Computed values

1. the reaction NH3* → NH2* + H* on Mo(110) precovered with 7.1 F per nm², 1.12 nm² cell: harmonic transition-state theory on optB88-vdW//rev-vdW-DF2 (remark: the same calculation in rev-vdW-DF2 missed its lab check on clean surfaces' barriers; the barrier may be too high, as the path starts above the reactants' lowest state; the layer rearranges into a higher form than its reference, and a lower one may exist) log10 of the forward rate coefficient in s⁻¹ at 200 °C 3.2, log10 of the forward rate coefficient in s⁻¹ at 300 °C 4.9, log10 of the forward rate coefficient in s⁻¹ at 400 °C 6.1, log10 of the reverse rate constant in s⁻¹ at 300 °C, per site at unit coverages 1.8
2. the reaction Ni(iPr-dad)* → Ni(CH3CH(CH3)NCHCHNC(CH3)CH3)* + H* on Ni/Si-terminated NiSi(111), iPr-dad: 1,4-diisopropyl-1,4-diazabutadiene: harmonic transition-state theory on RPBE//rev-vdW-DF2 (remark: the barrier may be far too high, as the path may not begin at the reactant's lowest pose) log10 of the forward rate coefficient in s⁻¹ at 200 °C 4.1, log10 of the forward rate coefficient in s⁻¹ at 300 °C 5.7, log10 of the forward rate coefficient in s⁻¹ at 400 °C 6.7, log10 of the reverse rate constant in s⁻¹ at 300 °C, per site at unit coverages 7.0
3. Al(CH3)2F* → Al(CH3)2* + F* on the Al-terminated RuAl(100) surface: harmonic transition-state theory on rev-vdW-DF2 (remark: this method missed its lab check on barriers) log10 of the forward rate coefficient in s⁻¹ at 200 °C 2.9, log10 of the forward rate coefficient in s⁻¹ at 300 °C 4.7, log10 of the forward rate coefficient in s⁻¹ at 400 °C 6.0, log10 of the reverse rate constant in s⁻¹ at 300 °C, per site at unit coverages 10.5, log10 of the reactive sticking coefficient at 300 °C 0.0
4. reaction Ti(N(CH3)2)2* → Ti(N(CH3)2)* + N(CH3)2* on N/Ti-terminated TiN(100): harmonic transition-state theory on RPBE//rev-vdW-DF2 log10 of the forward rate coefficient in s⁻¹ at 200 °C -9.2, log10 of the forward rate coefficient in s⁻¹ at 300 °C -5.4, log10 of the forward rate coefficient in s⁻¹ at 400 °C -2.7, log10 of the reverse rate constant in s⁻¹ at 300 °C, per site at unit coverages 6.6
5. scission of surface-bound Ru(CO)3 into surface-bound Ru(CO)2 and CO on Ru(0001): harmonic transition-state theory on r2SCAN+rVV10//rev-vdW-DF2 (remark: the same calculation in rev-vdW-DF2 missed its lab check on barriers; only an estimate, as no saddle converged) log10 of the forward rate coefficient in s⁻¹ at 200 °C 10.7, log10 of the forward rate coefficient in s⁻¹ at 300 °C 11.1, log10 of the forward rate coefficient in s⁻¹ at 400 °C 11.4, log10 of the reverse rate constant in s⁻¹ at 300 °C, per site at unit coverages 9.2
6. Mo(NH)F3* → Mo(HF)NF2* on the Mo/N-terminated β-Mo2N(001) surface: harmonic transition-state theory on RPBE//rev-vdW-DF2 log10 of the forward rate coefficient in s⁻¹ at 200 °C -5.3, log10 of the forward rate coefficient in s⁻¹ at 300 °C -2.0, log10 of the forward rate coefficient in s⁻¹ at 400 °C 0.3, log10 kr (s⁻¹) for the reverse reaction at 300 °C 10.7
7. reaction Rh(C2H4)2(Cp)* → Rh(cyclo[CCHCHCHCH])(C2H4)2* + H* on Rh(111): harmonic transition-state theory on optB88-vdW//rev-vdW-DF2 (remark: the same calculation in rev-vdW-DF2 missed its lab check on barriers) log10 of the forward rate coefficient in s⁻¹ at 200 °C 7.7, log10 of the forward rate coefficient in s⁻¹ at 300 °C 8.7, log10 of the forward rate coefficient in s⁻¹ at 400 °C 9.3, log10 of the reverse rate constant in s⁻¹ at 300 °C, per site at unit coverages -6.3, log10 of the reactive sticking coefficient at 300 °C 0.0
8. the reaction CH3N* → CH3* + N* on Cu(111): harmonic transition-state theory on optB88-vdW//rev-vdW-DF2 (remark: the same calculation in rev-vdW-DF2 missed its lab check on barriers) log10 of the forward rate coefficient in s⁻¹ at 200 °C -8.7, log10 of the forward rate coefficient in s⁻¹ at 300 °C -4.8, log10 of the forward rate coefficient in s⁻¹ at 400 °C -2.1, log10 of the reverse rate constant in s⁻¹ at 300 °C, per site at unit coverages 7.1
9. elementary step Ir(CH2CHCH2)* + * → Ir(CH2CHCH)* + H* on Ir(111): harmonic transition-state theory on rev-vdW-DF2 (remark: this method missed its lab check on barriers) log10 of the forward rate coefficient in s⁻¹ at 200 °C 4.0, log10 of the forward rate coefficient in s⁻¹ at 300 °C 5.5, log10 of the forward rate coefficient in s⁻¹ at 400 °C 6.5, log10 of the reverse rate constant in s⁻¹ at 300 °C, per site at unit coverages 7.5
10. AlClI3* → AlClI2* + I* on the Al-terminated Al3Ta(110) surface: harmonic transition-state theory on r2SCAN+rVV10//rev-vdW-DF2 (remark: the same calculation in rev-vdW-DF2 missed its lab check on barriers; a bond is so stretched that an adsorbate may be little more than its pieces) log10 of the forward rate coefficient in s⁻¹ at 200 °C 11.8, log10 of the forward rate coefficient in s⁻¹ at 300 °C 11.9, log10 of the forward rate coefficient in s⁻¹ at 400 °C 11.9
11. Al(CH3)ClI* → AlClI* + CH3* on Al-terminated γ-TiAl(110): harmonic transition-state theory on optB88-vdW//rev-vdW-DF2 (remark: the same calculation in rev-vdW-DF2 missed its lab check on barriers) log10 of the forward rate coefficient in s⁻¹ at 200 °C 8.6, log10 of the forward rate coefficient in s⁻¹ at 300 °C 9.2, log10 of the forward rate coefficient in s⁻¹ at 400 °C 9.7, log10 of the reverse rate constant in s⁻¹ at 300 °C, per site at unit coverages 10.8, log10 of the reactive sticking coefficient at 300 °C 0.0
12. Si3H8(ads) → SiH3SiHSiH3(ads) + H(ads) on Si-terminated PtSi(011) (axes b < a < c): harmonic transition-state theory on r2SCAN+rVV10//rev-vdW-DF2 (remark: the same calculation in rev-vdW-DF2 missed its lab check on barriers) log10 of the forward rate coefficient in s⁻¹ at 200 °C 12.0, log10 of the forward rate coefficient in s⁻¹ at 300 °C 12.0, log10 of the forward rate coefficient in s⁻¹ at 400 °C 12.0, log10 of the reverse rate constant in s⁻¹ at 300 °C, per site at unit coverages -2.9, log10 of the reactive sticking coefficient at 300 °C -0.5
13. the reaction SiBr3CH3* → SiBr2CH3* + Br* on Si-terminated tetragonal MoSi2(112): harmonic transition-state theory on rev-vdW-DF2 (remark: this method missed its lab check on barriers) log10 of the forward rate coefficient in s⁻¹ at 200 °C 6.7, log10 of the forward rate coefficient in s⁻¹ at 300 °C 7.8, log10 of the forward rate coefficient in s⁻¹ at 400 °C 8.5, log10 of the reverse rate constant in s⁻¹ at 300 °C, per site at unit coverages -4.9, log10 of the reactive sticking coefficient at 300 °C -4.9
14. elementary step CHC* + * → C2* + H* on Co(0001): harmonic transition-state theory on optB88-vdW//rev-vdW-DF2 (remark: the same calculation in rev-vdW-DF2 missed its lab check on barriers) log10 of the forward rate coefficient in s⁻¹ at 200 °C 1.4, log10 of the forward rate coefficient in s⁻¹ at 300 °C 3.5, log10 of the forward rate coefficient in s⁻¹ at 400 °C 5.1, log10 of the reverse rate constant in s⁻¹ at 300 °C, per site at unit coverages 7.1
15. the reaction Ta(NH2)F3* + H* → Ta(NH2)F2* + HF* on N-terminated ε-TaN(10-11): harmonic transition-state theory on rev-vdW-DF2 (remark: this method missed its lab check on barriers; freeing the products takes more than this barrier; a reactant or product has no intact minimum) lg(kf/s⁻¹) at 200 °C, site-normalised, unit coverages -15.8, lg(kf/s⁻¹) at 300 °C, site-normalised, unit coverages -10.7, lg(kf/s⁻¹) at 400 °C, site-normalised, unit coverages -7.1
16. decomposition of adsorbed AlH(CH3)Cl to adsorbed AlHCl and adsorbed CH3 on Al/Ni-terminated NiAl(110): harmonic transition-state theory on rev-vdW-DF2 (remark: this method missed its lab check on barriers) log10 of the forward rate coefficient in s⁻¹ at 200 °C 4.2, log10 of the forward rate coefficient in s⁻¹ at 300 °C 5.6, log10 of the forward rate coefficient in s⁻¹ at 400 °C 6.5, log10 of the reverse rate constant in s⁻¹ at 300 °C, per site at unit coverages 11.7, log10 of the reactive sticking coefficient at 300 °C 0.0